We ran r2SCAN + SOC on holes in KY2CuS4 (Cmcm) (remark: The undoped crystal's own electrons and holes change the coefficient by 10 μV/K or more up to 10¹⁸ per cm³ at 900 K, and the second set's often at heavier doping and lower temperature too. Those values hang on the gap, and on giving electrons and holes the same relaxation time. r2SCAN usually makes a gap too narrow. HSE06 gives these bands a gap of 1.94 eV) and found that its Seebeck coefficient at 300 K and a carrier concentration of 1e+18 cm⁻³ is 541 μV K⁻¹, its Seebeck coefficient at 300 K and a carrier concentration of 1e+19 cm⁻³ is 345 μV K⁻¹, its Seebeck coefficient at 300 K and a carrier concentration of 1e+20 cm⁻³ is 165 μV K⁻¹ and its Seebeck coefficient at 300 K and a carrier concentration of 1e+21 cm⁻³ is 54 μV K⁻¹. When holes in Sr3Sc4O9 (R3) is calculated with HSE06 + SOC (remark: The holes are so heavy that they may hop rather than move in bands, which the calculation assumes), the Seebeck coefficient at 300 K and a carrier concentration of 1e+18 cm⁻³ is 756 μV K⁻¹, the Seebeck coefficient at 300 K and a carrier concentration of 1e+19 cm⁻³ is 558 μV K⁻¹, the Seebeck coefficient at 300 K and a carrier concentration of 1e+20 cm⁻³ is 363 μV K⁻¹ and the Seebeck coefficient at 300 K and a carrier concentration of 1e+21 cm⁻³ is 182 μV K⁻¹. We ran r2SCAN + SOC on holes in Sr2AgO2F (R-3m, #166) (remark: The holes are so heavy that they may hop rather than move in bands, which the calculation assumes) and found that its Seebeck coefficient at 300 K and a carrier concentration of 1e+18 cm⁻³ is 825 μV K⁻¹, its Seebeck coefficient at 300 K and a carrier concentration of 1e+19 cm⁻³ is 626 μV K⁻¹, its Seebeck coefficient at 300 K and a carrier concentration of 1e+20 cm⁻³ is 428 μV K⁻¹ and its Seebeck coefficient at 300 K and a carrier concentration of 1e+21 cm⁻³ is 227 μV K⁻¹. When n-type conduction in ordered Ba0.8Sr0.2O (I4/m, #87) is calculated with r2SCAN + SOC, the Seebeck coefficient at 300 K and a carrier concentration of 1e+18 cm⁻³ is -520 μV K⁻¹, the Seebeck coefficient at 300 K and a carrier concentration of 1e+19 cm⁻³ is -323 μV K⁻¹, the Seebeck coefficient at 300 K and a carrier concentration of 1e+20 cm⁻³ is -143 μV K⁻¹ and the Seebeck coefficient at 300 K and a carrier concentration of 1e+21 cm⁻³ is -35 μV K⁻¹. We ran r2SCAN + SOC on holes in permanganate of potash (KMnO4) (Pnma, #62) (remark: The holes are so heavy that they may hop rather than move in bands, which the calculation assumes) and found that its Seebeck coefficient at 300 K and a carrier concentration of 1e+18 cm⁻³ is 740 μV K⁻¹, its Seebeck coefficient at 300 K and a carrier concentration of 1e+19 cm⁻³ is 542 μV K⁻¹, its Seebeck coefficient at 300 K and a carrier concentration of 1e+20 cm⁻³ is 344 μV K⁻¹ and its Seebeck coefficient at 300 K and a carrier concentration of 1e+21 cm⁻³ is 152 μV K⁻¹. We ran r2SCAN + SOC on electrons in Ag2Hf(BO3)2 (C2/m) and found that its Seebeck coefficient at 300 K and a carrier concentration of 1e+18 cm⁻³ is -386 μV K⁻¹, its Seebeck coefficient at 300 K and a carrier concentration of 1e+19 cm⁻³ is -197 μV K⁻¹ and its Seebeck coefficient at 300 K and a carrier concentration of 1e+20 cm⁻³ is -61 μV K⁻¹. When electrons in Ag2BeSnSe4 (I-4) is calculated with HSE06 + SOC, the Seebeck coefficient at 300 K and a carrier concentration of 1e+18 cm⁻³ is -253 μV K⁻¹, the Seebeck coefficient at 300 K and a carrier concentration of 1e+19 cm⁻³ is -96 μV K⁻¹ and the Seebeck coefficient at 300 K and a carrier concentration of 1e+20 cm⁻³ is -29 μV K⁻¹. We ran r2SCAN + SOC on n-type conduction in BaSrMgSb2 (Cmc21, #36) (remark: The undoped crystal's own electrons and holes change the coefficient by 10 μV/K or more up to 10¹⁸ per cm³ at 900 K, and the second set's often at heavier doping and lower temperature too. Those values hang on the gap, and on giving electrons and holes the same relaxation time. r2SCAN usually makes a gap too narrow. HSE06 gives these bands a gap of 0.87 eV) and found that its Seebeck coefficient at 300 K and a carrier concentration of 1e+18 cm⁻³ is -379 μV K⁻¹, its Seebeck coefficient at 300 K and a carrier concentration of 1e+19 cm⁻³ is -191 μV K⁻¹ and its Seebeck coefficient at 300 K and a carrier concentration of 1e+20 cm⁻³ is -58 μV K⁻¹. When n-type conduction in NbSbF10 (P-1, #2) is calculated with r2SCAN + SOC (remark: The electrons are so heavy that they may hop rather than move in bands, which the calculation assumes), the Seebeck coefficient at 300 K and a carrier concentration of 1e+18 cm⁻³ is -774 μV K⁻¹, the Seebeck coefficient at 300 K and a carrier concentration of 1e+19 cm⁻³ is -575 μV K⁻¹, the Seebeck coefficient at 300 K and a carrier concentration of 1e+20 cm⁻³ is -376 μV K⁻¹ and the Seebeck coefficient at 300 K and a carrier concentration of 1e+21 cm⁻³ is -176 μV K⁻¹. We ran r2SCAN + SOC on holes in Tm2Si2O7 (C2/m) and found that its Seebeck coefficient at 300 K and a carrier concentration of 1e+18 cm⁻³ is 688 μV K⁻¹, its Seebeck coefficient at 300 K and a carrier concentration of 1e+19 cm⁻³ is 490 μV K⁻¹, its Seebeck coefficient at 300 K and a carrier concentration of 1e+20 cm⁻³ is 296 μV K⁻¹ and its Seebeck coefficient at 300 K and a carrier concentration of 1e+21 cm⁻³ is 134 μV K⁻¹. We ran r2SCAN + SOC on holes in MgZn2O3 (P-3m1, #164) and found that its Seebeck coefficient at 300 K and a carrier concentration of 1e+18 cm⁻³ is 716 μV K⁻¹, its Seebeck coefficient at 300 K and a carrier concentration of 1e+19 cm⁻³ is 518 μV K⁻¹, its Seebeck coefficient at 300 K and a carrier concentration of 1e+20 cm⁻³ is 326 μV K⁻¹ and its Seebeck coefficient at 300 K and a carrier concentration of 1e+21 cm⁻³ is 179 μV K⁻¹. When holes in CuTaO3 (R-3) is calculated with HSE06 + SOC (remark: The holes are so heavy that they may hop rather than move in bands, which the calculation assumes), the Seebeck coefficient at 300 K and a carrier concentration of 1e+18 cm⁻³ is 849 μV K⁻¹, the Seebeck coefficient at 300 K and a carrier concentration of 1e+19 cm⁻³ is 651 μV K⁻¹, the Seebeck coefficient at 300 K and a carrier concentration of 1e+20 cm⁻³ is 452 μV K⁻¹ and the Seebeck coefficient at 300 K and a carrier concentration of 1e+21 cm⁻³ is 253 μV K⁻¹. When holes in BiTiNbO6 (P1, #1) is calculated with HSE06 + SOC, the Seebeck coefficient at 300 K and a carrier concentration of 1e+18 cm⁻³ is 665 μV K⁻¹, the Seebeck coefficient at 300 K and a carrier concentration of 1e+19 cm⁻³ is 468 μV K⁻¹, the Seebeck coefficient at 300 K and a carrier concentration of 1e+20 cm⁻³ is 273 μV K⁻¹ and the Seebeck coefficient at 300 K and a carrier concentration of 1e+21 cm⁻³ is 93 μV K⁻¹. We ran HSE06 + SOC on holes in caesium hexafluoroplatinate(IV) (Cs2PtF6) (P-3m1, #164) (remark: The holes are so heavy that they may hop rather than move in bands, which the calculation assumes) and found that its Seebeck coefficient at 300 K and a carrier concentration of 1e+18 cm⁻³ is 802 μV K⁻¹, its Seebeck coefficient at 300 K and a carrier concentration of 1e+19 cm⁻³ is 603 μV K⁻¹, its Seebeck coefficient at 300 K and a carrier concentration of 1e+20 cm⁻³ is 404 μV K⁻¹ and its Seebeck coefficient at 300 K and a carrier concentration of 1e+21 cm⁻³ is 199 μV K⁻¹. We ran r2SCAN + SOC on holes in tetragonal lead(II) titanate and found that its Seebeck coefficient at 300 K and a carrier concentration of 1e+18 cm⁻³ is 492 μV K⁻¹, its Seebeck coefficient at 300 K and a carrier concentration of 1e+19 cm⁻³ is 296 μV K⁻¹, its Seebeck coefficient at 300 K and a carrier concentration of 1e+20 cm⁻³ is 120 μV K⁻¹ and its Seebeck coefficient at 300 K and a carrier concentration of 1e+21 cm⁻³ is 31 μV K⁻¹. We ran r2SCAN + SOC on electrons in NaAu(SO4)2 (P21/c) (remark: The electrons are so heavy that they may hop rather than move in bands, which the calculation assumes) and found that its Seebeck coefficient at 300 K and a carrier concentration of 1e+18 cm⁻³ is -820 μV K⁻¹, its Seebeck coefficient at 300 K and a carrier concentration of 1e+19 cm⁻³ is -621 μV K⁻¹, its Seebeck coefficient at 300 K and a carrier concentration of 1e+20 cm⁻³ is -423 μV K⁻¹ and its Seebeck coefficient at 300 K and a carrier concentration of 1e+21 cm⁻³ is -220 μV K⁻¹. When n-type conduction in Cs6OCl4 (R-3c, #167) is calculated with HSE06 + SOC, the Seebeck coefficient at 300 K and a carrier concentration of 1e+18 cm⁻³ is -379 μV K⁻¹, the Seebeck coefficient at 300 K and a carrier concentration of 1e+19 cm⁻³ is -191 μV K⁻¹ and the Seebeck coefficient at 300 K and a carrier concentration of 1e+20 cm⁻³ is -56 μV K⁻¹. We ran HSE06 + SOC on electrons in Li2PtO3 (C2/m) and found that its Seebeck coefficient at 300 K and a carrier concentration of 1e+18 cm⁻³ is -601 μV K⁻¹, its Seebeck coefficient at 300 K and a carrier concentration of 1e+19 cm⁻³ is -403 μV K⁻¹, its Seebeck coefficient at 300 K and a carrier concentration of 1e+20 cm⁻³ is -212 μV K⁻¹ and its Seebeck coefficient at 300 K and a carrier concentration of 1e+21 cm⁻³ is -74 μV K⁻¹. We ran r2SCAN + SOC on holes in Ba2InGaO5 (Imma, #74) and found that its Seebeck coefficient at 300 K and a carrier concentration of 1e+18 cm⁻³ is 534 μV K⁻¹, its Seebeck coefficient at 300 K and a carrier concentration of 1e+19 cm⁻³ is 336 μV K⁻¹, its Seebeck coefficient at 300 K and a carrier concentration of 1e+20 cm⁻³ is 140 μV K⁻¹ and its Seebeck coefficient at 300 K and a carrier concentration of 1e+21 cm⁻³ is 20 μV K⁻¹. When holes in thallium metaperiodate (TlIO4) (I41/a, #88) is calculated with HSE06 + SOC, the Seebeck coefficient at 300 K and a carrier concentration of 1e+18 cm⁻³ is 754 μV K⁻¹, the Seebeck coefficient at 300 K and a carrier concentration of 1e+19 cm⁻³ is 556 μV K⁻¹, the Seebeck coefficient at 300 K and a carrier concentration of 1e+20 cm⁻³ is 357 μV K⁻¹ and the Seebeck coefficient at 300 K and a carrier concentration of 1e+21 cm⁻³ is 154 μV K⁻¹. When holes in OsSbSe (P21/c, #14) is calculated with HSE06 + SOC, the Seebeck coefficient at 300 K and a carrier concentration of 1e+18 cm⁻³ is 610 μV K⁻¹, the Seebeck coefficient at 300 K and a carrier concentration of 1e+19 cm⁻³ is 415 μV K⁻¹, the Seebeck coefficient at 300 K and a carrier concentration of 1e+20 cm⁻³ is 242 μV K⁻¹ and the Seebeck coefficient at 300 K and a carrier concentration of 1e+21 cm⁻³ is 97 μV K⁻¹. When n-type conduction in Sr2Sc2O5 (C2/m, #12) is calculated with HSE06 + SOC, the Seebeck coefficient at 300 K and a carrier concentration of 1e+18 cm⁻³ is -556 μV K⁻¹, the Seebeck coefficient at 300 K and a carrier concentration of 1e+19 cm⁻³ is -359 μV K⁻¹, the Seebeck coefficient at 300 K and a carrier concentration of 1e+20 cm⁻³ is -175 μV K⁻¹ and the Seebeck coefficient at 300 K and a carrier concentration of 1e+21 cm⁻³ is -49 μV K⁻¹. We ran r2SCAN + SOC on holes in rocksalt dysprosium monoantimonide (remark: The undoped crystal's own electrons and holes change the coefficient by 10 μV/K or more up to 10²¹ per cm³ at 300 K, up to 10²¹ at 600 K and up to 10²¹ at 900 K, and the second set's often at heavier doping and lower temperature too. Those values, of which some even have their sign reversed, hang on the overlap, and on giving electrons and holes the same relaxation time. r2SCAN can close a real gap. In the DFT code and without spin-orbit coupling, HSE06 gives these bands no gap) and found that its Seebeck coefficient at 300 K and a carrier concentration of 1e+18 cm⁻³ is -7 μV K⁻¹, its Seebeck coefficient at 300 K and a carrier concentration of 1e+19 cm⁻³ is -7 μV K⁻¹, its Seebeck coefficient at 300 K and a carrier concentration of 1e+20 cm⁻³ is -6 μV K⁻¹ and its Seebeck coefficient at 300 K and a carrier concentration of 1e+21 cm⁻³ is 3 μV K⁻¹. When holes in TiNb3O6 (R-3, #148) is calculated with r2SCAN+U + SOC (remark: The undoped crystal's own electrons and holes change the coefficient by 10 μV/K or more up to 10¹⁸ per cm³ at 600 K and up to 10²⁰ at 900 K, and the second set's often at heavier doping and lower temperature too. Those values hang on the gap, and on giving electrons and holes the same relaxation time. HSE06 gives these bands a gap of 1.36 eV), the Seebeck coefficient at 300 K and a carrier concentration of 1e+18 cm⁻³ is 669 μV K⁻¹, the Seebeck coefficient at 300 K and a carrier concentration of 1e+19 cm⁻³ is 471 μV K⁻¹, the Seebeck coefficient at 300 K and a carrier concentration of 1e+20 cm⁻³ is 274 μV K⁻¹ and the Seebeck coefficient at 300 K and a carrier concentration of 1e+21 cm⁻³ is 98 μV K⁻¹.